formula  symmetry  case  functional  quadrupole coupling eQVzz/h of ²⁷Al [MHz]  field-gradient asymmetry η  net spin on the atom (in its Voronoi cell) [electrons]  net p spin on the atom (in its PAW sphere) [electrons]  net d spin on the atom (in its PAW sphere) [electrons]
wurtzite aluminum nitride  P63mc  (Hf_Al–Ti_Al) defect complex, charge +1, spin 1/2, about Cs symmetry, nucleus: Al with 4 N at 1.86 to 1.89 Å, 3.24 Å from the atom with the most spin, mean of 2 alike  hybrid DFT (HSE06)  -3.27  0.54  0.004  0.001  0.001